First-principles data

With DFT (PBEsol), we obtain for the band of the bend of OH bonded to Si (the higher in wavenumber of 2 such; one mode per cell) at the reacting site after the step B-O-H* + HfCl4 → B-O-HfCl3* + HCl (earlier: BCl3 binds at O-H and loses Cl as HCl, then H2O replaces the grafted group's Cl with OH, releasing HCl (twice)) on α-cristobalite SiO₂(101) with a single-silanol density of 4.9 nm⁻² (computational cell 1.6 nm² in area) (remark: not checked against measurements; the product may have lower forms; rough, from few k-points) an in-plane IR intensity per cell (x + y) of 49 km/mol. With HSE06 on r2SCAN geometries, we obtain for a Zn atom (neighbours O at 1.95, 2.11 and 2.23 Å; H at 1.73 Å; nearest metal Zn at 2.67 Å; 1.66 Å from the defect) at an O vacancy with one H 2.3 Å away (charge -1; as H on metal; the missing O was bonded to 1 Ga and 3 Zn; the metals nearest to the vacant site are Ga at 1.5 Å, Zn at 1.7 Å, Zn at 1.7 Å, Zn at 2.6 Å and In at 3.4 Å) in amorphous InGaZnO_x (In/Ga/Zn molar ratio 1/3/6) (remark: such values missed their lab check; a learned potential made the glass; metals trap two of the electrons, and in HSE06 such forms are almost never as stable as charge +1) a C_Q(⁶⁷Zn) of -8.7 MHz and a quadrupole asymmetry parameter η of 0.69. Calculations on Si–N bond cleavage by aqueous OH⁻ in the silicon nitride cluster model Si(NH₂)₂(OH)-NHSiH₃ (explicit solvation by 6 further H2O, 1 mol dm⁻³ etchant, by an associative mechanism) with r2SCAN-D4/SMD//B3LYP-D4 (remark: this method missed its lab check) yield a relative Gibbs energy of TS4 (hydrogen transfer, 25 °C, separated reactants taken as zero) of 14.1 kJ mol⁻¹, a free energy ΔG of the fourth reaction intermediate referenced to infinitely separated reactants (adduct, 25 °C) of 10.2 kJ mol⁻¹, a relative Gibbs free energy of TS5 vs. separated reactants (Si–N cleavage with H transfer, 25 °C) of 11.5 kJ mol⁻¹ and a G(product complex) − G(separated reactants) at 25 °C of -41.5 kJ mol⁻¹. With r2SCAN meta-GGA, we obtain for the 14 non-hydroxyl O atoms (those within 4 Å of the defect) at interstitial H (charge +1; as a hydroxyl; nearest metals Ga at 2.5 Å, Ga at 2.5 Å, Ga at 2.7 Å, Ga at 2.9 Å and Ga at 3.1 Å) in amorphous Ga₂O₃ (remark: not checked against measurements; a learned potential made the glass; without the cell's charged background, about 0.2 eV higher per unit of positive charge) a site-averaged initial-state O 1s CLBE shift relative to the same sites without the defect of 0.21 eV. Calculations on CH₃OH on Rh(111) at an initial Cp coverage of 1.9 nm⁻² (slab area 1.57 × 10⁻¹⁴ cm² per cell) with RPBE//rev-vdW-DF2 (remark: the same calculation in rev-vdW-DF2 missed its lab check on clean surfaces) yield an adsorption energy (negative values indicate binding) of 0.00 eV. With HSE06 on r2SCAN+rVV10 geometries, we obtain for wurtzite AlN with 4.17% of the anions replaced by As (unstressed, Al₄₈N₄₆As₂ simulation cell, collective (uniform) polarization switching through a layered hexagonal intermediate structure) (remark: not checked against measurements) a ΔEsw (switching barrier) of 296.9 meV per formula unit. With r2SCAN meta-GGA, we obtain for vacancy-mediated zirconium diffusion in Ni₃Si (space group Pm-3m) (substituting for Ni, as a complex with a vacant Ni site) (remark: not checked against measurements) a vacancy–solute binding energy, positive for attraction of 0.75 eV. With r2SCAN meta-GGA, we obtain for a Ga atom (bonded to 5 O; 3.62 Å from the defect) at an O vacancy (charge +2; the missing O was bonded to 2 In, 1 Ga and 1 Zn; nearest metals In at 2.0 Å, Zn at 2.0 Å, In at 2.4 Å, Ga at 2.6 Å and Ga at 3.6 Å) in amorphous InGaZnO_x (In/Ga/Zn molar ratio 2/3/1) (remark: not checked against measurements; a learned potential made the glass; without the cell's charged background, about 0.2 eV higher per unit of positive charge; with the core hole its sign may differ) an initial-state Ga 1s core-level binding energy shift relative to the Ga average in the defect-free film of 0.10 eV and an initial-state ΔBE(Ga 1s) vs. the same atom without the defect of -0.06 eV. Calculations on an added Si atom (bonded to 4 N at 1.72 to 1.97 Å; 1.6 Å into the Al0.25Ga0.75N from the interface at the metal face (0001) of Al0.25Ga0.75N) at a Ga dangling bond (backed by three N) with Si in place of the Ga (charge +2; 1.6 Å into the Al0.25Ga0.75N from the interface at the metal face (0001) of Al0.25Ga0.75N) in a stack of SiO₂ on polar-face Al₀.₂₅Ga₀.₇₅N with r2SCAN ΔSCF on HSE06 geometries (remark: atoms' shifts narrowly missed their lab check; one small model of the interface; the frozen core made Si's shifts 12% too large in test molecules; includes this model's interface dipole) yield a Si 2p core-electron binding energy shift (ΔCEBE), zeroed at the interior average of the amorphous SiO₂ film without the defect of 0.53 eV. With harmonic transition-state theory on r2SCAN+rVV10//rev-vdW-DF2, we obtain for the reaction Ru(CH₃CH(CH₂)CH₃)Cl₃* → Ru(CH₃C(CH₂)CH₃)Cl₃* + H* on Al/Ru-terminated RuAl(110) (remark: the same calculation in rev-vdW-DF2 missed its lab check on barriers; close to its periodic image, so may depend on the cell's size; the slab's lower magnetic state isn't used) a log10 kf(200 °C) in s⁻¹ of 7.8, a log10 kf(300 °C) in s⁻¹ of 8.7, a log10 kf(400 °C) in s⁻¹ of 9.3 and a log10 of the site-normalized backward rate constant in s⁻¹ at unit coverages, 300 °C of 5.6. Calculations on Mg on B's site beside a vacancy of N in free-standing monolayer h-BN with dielectric-dependent range-separated hybrid r2SCAN (remark: the conduction band edge is a weakly bound state; such values missed their lab check) yield a donor ionization energy (0/+1) of 6.71 eV and a (−1/0) thermodynamic transition level below the conduction band edge of 2.00 eV. With PBEsol + non-self-consistent spin-orbit coupling on rescaled r2SCAN geometries, we obtain for a freestanding [2-1-10]-oriented nanowire, 0.6 nm in diameter, of Al₃Ir (space group P6₃/mmc) (8 atoms/cell, cell formula Al₆Ir₂) a DOS at EF of 0.327 states/(eV atom). Calculations on an ordered monolayer of the carboxylic acid C9H18O2 (R-COOH → RCOO* + H*, R = octyl, H* on a surface anion) on bare GaN(10-10) with BEEF-vdW on rev-vdW-DF2 geometries (remark: not checked against measurements; a small difference, which magnifies errors) yield an incremental reaction energy per added molecule (2.43 → 3.04 nm⁻², negative if exothermic) of -4.1 eV and an incremental reaction energy per added molecule (3.04 → 4.06 nm⁻², negative if exothermic) of -2.4 eV. Calculations on gaseous Ni(N(CH3)2)(tmeda)Cl (tmeda: tetramethylethylenediamine) with ωB97M-V//ωB97X-D3(BJ) yield a lowest-energy spin multiplicity of 3. With r2SCAN + harmonic transition-state theory, we obtain for F migration by the interstitial mechanism in Au (space group Fm-3m) (under 1 bar of F2, as if the solution stayed dilute and no compound formed) (remark: not checked against measurements) a common logarithm of the permeability coefficient in atoms per metre per second at 400 °C of 17.0 and a common logarithm of the permeability coefficient in atoms per metre per second at 800 °C of 17.6. Calculations on the band of the skeletal bend at CH bonded to two C and Ru (mixed with the antisymmetric Ru-C stretch of CH bonded to two C and Ru; skeletal bend at C bonded to two C, Ir and Ru; the lower in wavenumber of 2 such; 4 modes per cell) at the reacting site after the step RuCp2 → C10H9Ru* + H* (RuCp2 dissociates at a C-H bond of a ring) on Ir(111) with a (2×2) O adlayer at quarter-monolayer coverage in fcc hollows (computational cell 1.0 nm² in area) with r2SCAN+rVV10 (remark: such values missed their lab check in r2SCAN+rVV10; the product may have lower forms) yield a harmonic band position averaged over modes with intensities as weights of 588 cm⁻¹ and a harmonic wavenumber after deuteration (H → D) of 530 cm⁻¹. With ωB97X-D3(BJ), we obtain for the gas-phase formation of GaClF₂ and SnCl₃F from GaF₃ and SnCl₄ via ligand exchange an interatomic distance R(Ga-Cl) of the newly created bond in the first product of 2.09 angstrom, a MBO of the newly formed Ga–Cl bond in product 1 of 1.22, a Hirshfeld atomic charge of gallium in product 1 of 0.72 e, a r(Sn–F) for the bond formed in the second product of 1.89 angstrom, a Mayer bond index for the Sn-F bond formed in the second product of 0.87 and a Hirshfeld atomic charge of Sn in the second reaction product of 0.65 e. Calculations on an O atom (bonded to 4 In; 3.64 Å from the defect) at an O vacancy with one H 3.4 Å away (charge -1; as H on metal; the missing O was bonded to 3 In and 1 Zn; the metals nearest to the vacant site are In at 1.7 Å, In at 2.0 Å, In at 2.4 Å, In at 2.5 Å and Zn at 3.7 Å) in amorphous In-Zn oxide (In:Zn = 5:1) with HSE06 on r2SCAN geometries (remark: such values missed their lab check; a learned potential made the glass; the structure isn't a minimum in HSE06; it may ionize in a larger cell; metals trap two of the electrons, and in HSE06 such forms are almost never as stable as charge +1) yield a C_Q (e²qQ/h) of ¹⁷O of -2.02 MHz. Calculations on CH3 adsorbed on Si-terminated tetragonal MoSi2(112) precovered with 3.6 (Cp) per nm² (slab area 1.65 × 10⁻¹⁴ cm² per cell) with rev-vdW-DF2 (remark: the search may have missed a lower arrangement of the layer) yield a closest C(ads)–Si(surf) contact of 1.90 angstrom and a d_C–H of the adsorbed species of 1.10 angstrom. With r2SCAN + one-dimensional multiphonon theory with HSE06 coupling, we obtain for substitutional hafnium on the aluminum site (HfAl) in θ-Al₂O₃ (space group C2/m) (aluminum site having 6 oxygen neighbours, mean distance 1.93 Å, excess of spin-up over spin-down worth 0 μB at charge +1 and 1 μB at charge 0) (remark: from an extrapolated curve; near or past the s-wave limit, so it only shows fast capture; such values missed their lab check badly, and real capture can be far faster) a direct NMP electron capture cross section, 300 K, charge state +1 of 1.5e-13 cm². Calculations on the reaction Zn-O + H2 → Zn-H + H-O of one molecule with one Zn-O bond in a-InGaZnO₄ (one site chosen for a low-lying TS, bond length 1.97 Å, attacked Zn neighbors: 4 O, leaving O neighbors: 2 Zn + 2 In, angles to the bond: 84°, 113°, 166°) with PBE0-D3(BJ) on r2SCAN+rVV10 geometries (remark: a learned potential made the glass) yield a computed E_LUMO − E_HOMO at Γ for the starting cell without the molecule of 3.34 eV and a computed Γ–Γ gap of the periodic cell at the reactant-complex geometry of 3.40 eV. Calculations on Si on Hf's site next to Zr on Hf's site in HfO2 (space group Pca21) (charge -1, spin 1/2, about C1 symmetry, nucleus: O with 1 Si at 1.69 Å, 1 Hf at 2.08 Å and 1 Zr at 2.26 Å, 1.69 Å from the atom with the most spin) with HSE06 hybrid DFT (remark: the electron may be partly the host's own) yield a ¹⁷O principal hyperfine coupling constant (smallest in magnitude) of -28.9 MHz, a ¹⁷O A-tensor eigenvalue of intermediate magnitude of -29.2 MHz, a largest-magnitude principal value of the ¹⁷O hyperfine tensor of -47.8 MHz and a core correction A1c to the ¹⁷O Fermi-contact hyperfine coupling of 4.19 MHz. Calculations on F diffusion along the Σ13 (510)[001] symmetric tilt grain boundary in bcc Mo with DFT (PBEsol) (remark: the same calculation in r2SCAN missed its lab check) yield an interstitial F Em ∥ [001] of 0.48 eV and an interstitial F Em ∥ [1-50] of 2.81 eV. Calculations on a surface Pt atom (bonded to H and 9 Pt; level with the adsorbate-free surface's top heavy atom; one of 3 alike) beside the adsorbed product of the step SiHMe3 → SiMe3* + H* on adsorbate-free Pt(111) (surface coverage 0.94 nm⁻²) with r2SCAN ΔSCF on r2SCAN+rVV10 geometries (remark: its lab check passed, but had no case like this; the program warned about the relaxation's electronic state; the product may have lower forms) yield a Pt 4f7/2 binding energy (referenced to the Fermi level, calibrated to one measured line) of 70.87 eV, a platinum 4f7/2 core-electron binding energy shift (ΔCEBE) from the same level in the substrate of -0.19 eV, a Pt 4f7/2 XPS shift due to initial-state effects, measured from the substrate's own peak of -0.40 eV and a Pt 4f7/2 XPS shift due to final-state effects, measured from the substrate's own peak of 0.21 eV.